Computed values

At the r²SCAN+rVV10 level, monoclinic K$_{2}$Er$_{2}$NpSe$_{6}$ [No. 12] shows a DOS effective mass m$_{d}$* of the conduction band of 7.1 mₑ, a conduction-band effective DOS at 300 K of 4.7e+20 cm^-3, a ΔE to next CB (same spin) of 0.00 eV, a m$_{h}$* of 5.1 mₑ, a valence-band density-of-states effective mass of 8.2 mₑ and a valence band effective density of states N$_{v}$ at 300 K of 5.9e+20 cm^-3.

According to r²SCAN+rVV10, PtBi3Te [P21/m] has an unscreened plasma frequency of 3.02 eV, an RMS Fermi velocity of 5.92 ×10⁵ m/s, a bulk resistivity × electron mean free path of 33.5 ×10⁻¹⁶ Ω m², a lowest plasma frequency ω$_{p}$ of 2.01 eV, a ħω_p (max) of 3.63 eV and a ρλ along the most favorable axis of 24.4 ×10⁻¹⁶ Ω m².

At the r²SCAN+rVV10 level, RbNa3Pa4S12 [Im-3] shows a Rb-site V$_{zz}$ of 0.00 ×10²¹ V/m², a Na-site V$_{zz}$ of 1.43 ×10²¹ V/m², a Na quadrupolar asymmetry parameter η$_{Q}$ of 0.11, a magnitude of e²qQ/h at the Na site of 3.59 MHz, a highest NQR transition frequency for Na of 1.80 MHz and a Pa-site V$_{zz}$ of -1.33 ×10²¹ V/m².

According to r2SCAN meta-GGA, LaNiGa6 [P4/mmm] has an elastic constant C$_{11}$ of 153 GPa, an elastic constant C$_{12}$ of 46.9 GPa, an elastic constant C$_{13}$ of 63.1 GPa, an elastic constant C$_{33}$ of 162 GPa, an elastic constant C$_{44}$ of 43.8 GPa and an elastic constant C$_{66}$ of 41.8 GPa.

According to r²SCAN+U, rhombohedral Ba$_{4}$NiOs$_{2}$O$_{12}$ [No. 166] has an absolute value of the spin moment μ$_{S}$ at the Ni site (SOC included) of 1.74 μB, an absolute value of the spin moment μ$_{S}$ at the Os site (SOC included) of 0.40 μB and a total spin magnetic moment with spin-orbit coupling of 3.87 μB per formula unit.

According to r2SCAN meta-GGA, monoclinic Y$_{2}$Ge$_{2}$O$_{7}$ [No. 12] has a bulk modulus B of 132 GPa.

According to r2SCAN meta-GGA, hexagonal HfCoC [No. 189] has an E$_{f}$ of -0.35 eV per atom.

According to r2SCAN meta-GGA, Sr4Mg3Al5 [P63/mmc] has a bulk modulus B of 38 GPa.